DFT results

| crystal | space group | case | theory | remark | result | observed |
|---|---|---|---|---|---|---|
| Sr$_2$TiPbO$_6$ | P4/mmm | - | GGA-PBE | - | density ρ 6.263 g/cm³; average nearest-neighbor distance ⟨d$_{NN}$⟩ 2.162 Å; cell parameter a 4.125 Å; c-axis length 8.200 Å; average distance from the Sr site to its 12 nearest neighbors 2.913 Å | - |
| AgSnF$_6$ | P$\bar{1}$ | (001) biaxial strain, ε$_∥$ = +3%, ε$_⊥$ = 0 | SevenNet-l3i5 (machine-learned potential) | doubtful: it relaxed to a cell whose proportions differ from the given one's by over 8% | strain energy per atom 1.638 meV atom⁻¹; mean biaxial stress (tension positive) 0.457 GPa | - |
| ordered Hf$_{0.5}$Ti$_{0.5}$SiO$_4$ | I$\bar{4}$m2 | - | HSE | - | theoretical direct band gap 4.185 eV | - |
| InBSb$_2$ | R3m | - | SevenNet-l3i5 (machine-learned potential) | - | lowest q = 0 optical phonon frequency ν$_{opt}$ (minus sign if imaginary) 49.23 cm^-1 | - |
| Sr2ZrRuO6 | I4/m | at 4.5 GPa | GGA-PBEsol | - | mean density of states in a window of roughly ±0.2 eV centred on E$_F$ 0.256 states/eV per atom; spin polarisation of the electronic states near the Fermi level -90.51 %; largest atomic spin magnetic moment 1.382 μ_B | - |
| Mg3ZnO4 | Cmmm | - | r²SCAN+rVV10 | - | theoretical direct band gap 4.254 eV | - |
| Co | Fm-3m | - | GGA-PBE | - | Debye temperature from elastic constants 499.2 K | Debye temperature = 410 K (cubic) |
| molybdenum ditelluride | - | two-dimensional crystal, uniaxial ΔL/L$_0$ = +1.6% along the in-plane direction orthogonal to a shortest lattice vector | HSE06@PBE | - | theoretical direct band gap 1.683 eV | - |
| SnWO$_5$ | Pmm2 | - | CHGNet 0.3.0 (machine-learned potential) | doubtful | bulk modulus K 154 GPa | - |
| Ga6P3As2Sb | Cm | +1% biaxial strain in the (010) plane | GGA-PBEsol | - | cell parameter a 13.33 Å; lattice parameter b 3.956 Å; c-axis length 11.36 Å; density ρ 4.801 g/cm³; average nearest-neighbor distance ⟨d$_{NN}$⟩ 2.407 Å; shortest P nearest-neighbour distance 2.357 Å | - |
| In$_4$AsN$_3$ | P$\bar{4}$3m | - | PET-MAD-S 1.6 (machine-learned potential) | - | V/N 18.3 Å3/atom | - |
| ZnCu$_2$ | I4/mmm | - | PET-OMat-S (machine-learned potential) | - | ΔE$_f$ -0.06 eV/atom | - |